r2SCAN+rVV10 gives the etch step *Ga + *OH + HF(g) + HF(g) → *Ga-F + HF(g) + H2O(g) (HF turning OH into H2O, with a second HF as the proton's relay) on GaAs(110), with one OH on each top Ga and one H on each top As (1.35 nm^2 surface supercell) (remark: the surface is metastable, as it has a lower form) a Bader charge of the reacting Ga atom at the transition state of 1.11 e and a Bader charge of the reacting O atom at the transition state of -1.30 e. r2SCAN+rVV10 gives the reaction NH3(g) + CH3* → NH2* + CH4(g) (exchange with a surface group; the molecule's H atom bonds to the surface group's C atom, and the rest of the molecule stays on the surface) at a surface Ga atom on otherwise adsorbate-free Al$_{0.25}$Ga$_{0.75}$N(10-10) surface (adjacent N-H group, surface supercell of 1.29 nm²) (remark: one random arrangement of the alloy; the saddle covers only a later part of the step) a Bader charge of the reacting Ga atom at the transition state of 1.70 e, a Bader charge of the reacting C atom at the transition state of -0.44 e, a Bader charge of the reacting N atom at the transition state of -1.25 e and a Bader charge of the reacting H atom at the transition state of 0.37 e. r2SCAN+rVV10 gives the reaction H* + H* → H2(g) (recombinative desorption) at two bonded surface atoms (Ga-H and N-H) on otherwise clean GaN(10-10), strained by −3.0% in its plane (1.24 nm² cell) a Bader charge of the reacting Ga atom at the transition state of 1.65 e and a Bader charge of the reacting N atom at the transition state of -1.61 e. r2SCAN+rVV10 predicts that the reaction NH3(g) + CH3* → NH2* + CH4(g) (exchange with a surface group; the molecule's H atom bonds to the surface group's C atom, and the rest of the molecule stays on the surface) at a surface Ga atom on otherwise adsorbate-free Al$_{0.5}$Ga$_{0.5}$N(10-10) surface (adjacent N-H group, surface supercell of 1.27 nm²) (remark: one random arrangement of the alloy; the saddle covers only a later part of the step) has a Bader charge of the reacting Ga atom at the transition state of 1.70 e, a Bader charge of the reacting C atom at the transition state of -0.43 e, a Bader charge of the reacting N atom at the transition state of -1.26 e and a Bader charge of the reacting H atom at the transition state of 0.37 e.